Simulation summary

DFT-r2SCAN predicts that Cd2ZnTeO6 (space group R3, No. 146) has an electric field gradient (EFG) V_zz at zinc nuclei of 0.90 ×10²¹ V/m², an electric field gradient asymmetry η at the zinc nucleus of 0.00, a Zn NQCC (absolute value) of 2.67 MHz, a highest Zn NQR frequency of 0.800 MHz, an electric field gradient (EFG) V_zz at tellurium nuclei of 0.32 ×10²¹ V/m² and an electric field gradient asymmetry η at the tellurium nucleus of 0.00. r2SCAN+rVV10 gives Cs2TeCl4F2 (space group I4/mmm) an electric field gradient (EFG) V_zz at cesium nuclei of -3.22 ×10²¹ V/m², an electric field gradient asymmetry η at the cesium nucleus of 0.00, a Cs NQCC (absolute value) of 0.267 MHz, a highest Cs NQR frequency of 0.057 MHz, an electric field gradient (EFG) V_zz at tellurium nuclei of 11.3 ×10²¹ V/m² and an electric field gradient asymmetry η at the tellurium nucleus of 0.00. r2SCAN+rVV10 gives Ca2GaSbP (space group P21/m, No. 11) an electric field gradient (EFG) V_zz at gallium nuclei of -5.89 ×10²¹ V/m², an electric field gradient asymmetry η at the gallium nucleus of 0.35, a Ga NQCC (absolute value) of 24.4 MHz, a highest Ga NQR frequency of 12.4 MHz, an electric field gradient (EFG) V_zz at antimony nuclei of -14.6 ×10²¹ V/m² and an electric field gradient asymmetry η at the antimony nucleus of 0.39. DFT-r2SCAN gives Pb5O4(SO4) (space group P21/c, No. 14) an electric field gradient (EFG) V_zz at sulfur nuclei of -1.11 ×10²¹ V/m², an electric field gradient asymmetry η at the sulfur nucleus of 0.49, a S NQCC (absolute value) of 1.86 MHz and a highest S NQR frequency of 0.965 MHz.